Crystal	Symmetry	Case	Theory	E$_{vac}$ − E$_F$ [eV]
La$_3$NiIr$_2$Zn$_3$	P$\bar{6}$2m, hexagonal	(10$\bar{1}$0) surface, Zn termination above LaNiZn	DFT-r2SCAN	3.54
U$_4$Tc$_7$Ge$_6$	Im$\bar{3}$m, cubic	(110) surface, 2 Tc termination above 2 Ge	DFT-r2SCAN	4.29
Hf$_2$Ta$_2$C$_3$	C2/m, monoclinic	(100) surface, HfTa termination above 2 C	DFT-r2SCAN	4.78
alpha-Ta$_2$C	P$\bar{3}$m1, trigonal	(10$\bar{1}$0) surface, Ta termination above C	DFT-r2SCAN	3.72
EuCuIn$_4$	Cmcm, orthorhombic	(001) surface, half a layer of EuCuIn termination above In	DFT-r2SCAN	3.56
MgNb3O8	Cm	(40-1) surface, ending in 1.5 O (out of 2 O) over Nb	DFT-r2SCAN	3.89
TaCo$_4$Ga$_3$	I4/mmm, tetragonal	(101) surface, Ga termination above Co, Ga, Co and Ta	DFT-r2SCAN	4.69
zircon-type DyCrO$_4$	-	(100) surface, O termination above DyCrO$_2$	DFT-r2SCAN	5.18
Y$_3$WB$_7$	Cmcm, orthorhombic	(010) surface, 2 B termination above Y	DFT-r2SCAN	3.24
Hf$_3$Cu$_4$Si$_2$	P$\bar{6}$2m, hexagonal	(0001) surface, Cu$_3$Si$_2$ termination above Hf$_3$Cu	DFT-r2SCAN	4.91
Cr$_5$Ge$_3$	I4/mcm, tetragonal	(100) surface, Cr termination above Ge	DFT-r2SCAN	4.16
Y3Ga5	Pnma	(110) surface, ending in half a plane of Ga over Y, Y, YGa, Ga, Ga, 2 Ga, Ga, Ga, YGa, Y, Y, 2 Ga and Y	DFT-r2SCAN	3.66
CaSc$_3$Rh$_4$	R$\bar{3}$m, rhombohedral	(10$\bar{1}$1) surface, half a layer of Ca termination above Rh	DFT-r2SCAN	3.04
Zn5Al3	Cmmm	(110) surface, ending in 2 Zn over ZnAl	DFT-r2SCAN	4.20
CaAu$_4$Si$_2$	Cmmm, orthorhombic	(110) surface, Au termination above Au and Si	DFT-r2SCAN	4.87
Sc$_2$Ni$_3$Pt$_3$	Pmmm, orthorhombic	(010) surface, Sc$_2$NiPt termination above Ni$_2$Pt$_2$	DFT-r2SCAN	4.14
W3Si4	I4/mmm	(001) surface, ending in Si over W	DFT-r2SCAN	4.52
ZrHg3	Pm-3m	(110) surface, ending in 2 Hg over ZrHg	DFT-r2SCAN	4.13
Gd$_2$RuB$_6$	Pbam, orthorhombic	(100) surface, Gd (out of GdB) termination above B and GdB	DFT-r2SCAN	2.98
Hf$_3$Ge	P4$_2$/n, tetragonal	(001) surface, Ge (out of HfGe) termination above Hf (out of HfGe), Hf, 2 Hf, Hf and HfGe	DFT-r2SCAN	4.21
NaAg$_2$	Fd$\bar{3}$m, cubic	(110) surface, NaAg termination above Ag	DFT-r2SCAN	2.99
ScOsGe	P-62m	(11-21) surface, ending in OsGe over Sc	DFT-r2SCAN	4.32
Ti$_3$AlC$_2$	P6$_3$/mmc, hexagonal	(10$\bar{1}$0) surface, TiC termination above TiC	DFT-r2SCAN	4.09
CaCu$_2$Al$_5$	Immm, orthorhombic	(103) surface, Cu termination above 2 Al	DFT-r2SCAN	4.13
ScRu2	P63/mmc	(0001) surface, ending in Sc over 3 Ru	DFT-r2SCAN	2.44
Y$_6$Al$_2$O	Fm$\bar{3}$m, cubic	(111) surface, half a layer of O termination above Y$_3$Al	DFT-r2SCAN	3.42
ordered ScSe$_{0.25}$S$_{0.75}$	Cmmm, orthorhombic	(201) surface, Sc termination above Sc$_2$SeS$_3$	DFT-r2SCAN	2.73
La2RhN3	Immm	(011) surface, ending in La over N	DFT-r2SCAN	2.02
Pt5GaP	P4/mmm	(100) surface, ending in half a plane of Pt2Ga over Pt3P	DFT-r2SCAN	4.93
BaAu	Pnma	(100) surface, ending in Au over Ba	DFT-r2SCAN	3.02
Ti$_2$FeNiSb$_2$	R3m, rhombohedral	(01$\bar{1}$2) surface, 2 Ti termination above FeNi	DFT-r2SCAN	3.60
Ga₂IrRhSr	I4̄m2	(101) slab, Ga-terminated, with Ir beneath	DFT-r2SCAN	4.51